The reaction O-H* + (O)2GaMe* → (O)3Ga* + CH4 (later ligand exchange; following O-H* + GaMe3 → O-GaMe2* + CH4 and then O-H* + O-GaMe2* → (O)2GaMe* + CH4; the grafted Ga is bonded to two O and two OH of the surface) on (010)-oriented β-Ga2O3 with a hydroxylated surface, 5.8 terminal and 5.8 bridge-bonded OH per nm² (surface cell area 1.37 nm²) was studied in ωB97M-V//r2SCAN+rVV10 (remark: r2SCAN+rVV10 missed its lab check on barriers), where its activation barrier equals 1.75 eV and its reverse barrier (from the adsorbed products) equals 1.34 eV.
Within RPBE//r2SCAN+rVV10, the etch step H(g) → H (on its neighbour Ge), with none of the surface's bonds parted (the first reaction of H• near the Ge-Ge back bond of (*Ge)3GeCl) on Ge(111), with one Cl on each top Ge atom (1.25 nm² cell) (remark: r2SCAN+rVV10 missed its lab check on barriers; a lower path may exist; another bond may react more easily; semilocal DFT tends to lower or remove radicals' barriers; the saddle may be that of another motion) is found to have an activation barrier (from the adsorbed state) of 0.26 eV, a transition-state energy (relative to the separated reactants) of 0.33 eV, a reverse barrier of 0.50 eV and an overall barrier (largest rise from any state to a later one) of 0.33 eV.
The reaction Ru(dmbd)(CO)3 → Ru(dmbd)(CO)2* + CO (Ru(dmbd)(CO)3 = tricarbonyl(2,3-dimethylbutadiene)ruthenium) on methylated a-SiO2 (SiOCH model) with 2.8 Si-CH3 and 1.4 OH per nm² (1.45 nm² surface unit cell) was studied in HSE06-D3(BJ)//r2SCAN+rVV10 (remark: r2SCAN+rVV10 missed its lab check on barriers; one patch of a glass that a learned potential made; the slab may have a lower form), where its activation barrier (from the adsorbed state) equals 1.72 eV and its transition-state energy (relative to the separated reactants) equals 0.95 eV.
The reaction Hf-O + H2O → Hf-OH + H-O of one molecule with one Hf-O bond in HfSiO4 with an amorphous structure (cleavage of one 2.01 Å bond chosen for a low-lying transition state, between an attacked Hf bonded to 6 O and a leaving O bonded to 1 Si and 1 Hf with a bond angle of 103°) was studied in rev-vdW-DF2 on r2SCAN+rVV10 geometries (remark: barely checked against measurements; a learned potential made the glass; other bonds change too; probably about 0.2 eV too low, to judge by coupled cluster on molecules; the search is unsure in glasses with a metal; next to no barrier is left with zero-point energy; the attacked bond doesn't fully break), where its activation barrier (from the molecule's lowest state beside the bond) equals 0.05 eV.